When a Ga atom (with a share of the trapped electrons; neighbours O at 1.88, 1.89 and 1.92 Å; nearest metal In at 2.74 Å; 1.74 Å from the defect) at an O vacancy (charge 0; the missing O was bonded to 1 In, 1 Ga and 2 Zn; nearest metals In at 1.7 Å, Ga at 1.7 Å, Zn at 2.4 Å, Zn at 2.8 Å and In at 3.6 Å) in InGaZnO4 in the amorphous state is calculated with HSE06 ΔSCF on r2SCAN geometries (remark: not checked against measurements; a learned potential made the glass), the gallium 2p core-level binding energy minus its mean value in the film without defects is -0.45 eV.